Al3MoTi4 [Cm, monoclinic], -1% biaxial strain parallel to (100) by r2SCAN -> volume per atom 15.9 Å3/atom
Al2As2GaP [Cm, monoclinic] by PBEsol (remark: doubtful) -> conduction-band effective mass 0.33 m_e
GeNiPdSi [Pmn2_1, orthorhombic] by LDA -> formation energy per atom -0.48 eV atom⁻¹
perovskite LaO3Ti [Pnma, orthorhombic], +0.75% biaxial strain parallel to (001) by PET-OMat-S (machine-learned potential) -> total energy per atom referenced to zero strain 0.990 meV per atom, half-trace of the in-plane stress tensor (compression negative) 1.686 GPa
CsRbSnF6 [P3m1], +2% biaxial strain in the (10-10) plane, other dimensions held by PBEsol -> calculated minimum direct band gap 5.369 eV
Al6As5N [P3m1, trigonal] by GFN1-xTB (tight binding) (remark: doubtful: the cell is unstable against strain in DFT) -> elastic tensor component C44 20.25 GPa
CoCu2Ti [P4mm, tetragonal], external pressure of 4.5 GPa by PBEsol -> unit-cell parameter a 3.013 Å, cell parameter along the c axis 5.206 Å, mass density 8.219 g/cm^3, average nearest-neighbor distance 2.431 Å, smallest first-neighbour distance of copper 2.434 Å, largest Cu–ligand distance in the first coordination shell 3.013 Å
C2MoSi [P3m1, trigonal], +0.8% biaxial strain parallel to (0001) by PET-OMat-S (machine-learned potential) -> total energy per atom referenced to zero strain 1.642 meV per atom, half-trace of the in-plane stress tensor (compression negative) 2.712 GPa